| Compound | Space group | System | Functional | Result | expt. |
|---|---|---|---|---|---|
| half-Heusler ErPdSb | - | - | r2SCAN | shear modulus 50 GPa; Young's modulus 129 GPa | Young's modulus 123 GPa (half-Heusler, polycrystal, PEM) |
| CoNi3 | P-3m1, trigonal | - | r2SCAN | calculated band gap 0.00 eV | - |
| AlTcN2 | P-4m2 | - | HSE06 | calculated band gap 0.00 eV | - |
| V17S32 | R3m, rhombohedral | - | r2SCAN | shear modulus 32 GPa; Young's modulus 76 GPa | - |
| LuBiO3 | R3c, rhombohedral | - | r2SCANh | net moment 0.00 μB/atom | - |
| BiMg8RhSn14O40 | Pm, monoclinic | - | r2SCAN | bulk modulus 149 GPa | - |
| C4H2BN | R3m | - | r2SCAN+rVV10 | shear modulus 95 GPa; Young's modulus 228 GPa | - |
| Ni11Ir2B12 | C2/m, monoclinic | - | r2SCAN | density 9.18 g/cm³; cohesive energy 5.80 eV/atom; states at Fermi level 0.323 per eV per atom | - |
| KYTe2 | R-3m, rhombohedral | - | HSE06 | volume 35.7 Å³/atom | - |
| InSnI4 | P1, triclinic | compare: mixture | LDA | volume in LDA 40.43 Å³ per atom; formation energy in LDA -0.398 eV per atom | - |
| AgCr2As2S4 | R-3m, rhombohedral | - | r2SCAN | energy of formation -0.60 eV/atom | - |
| Co16Si15As | R3 | no spin | r2SCAN | calculated band gap 0.00 eV | - |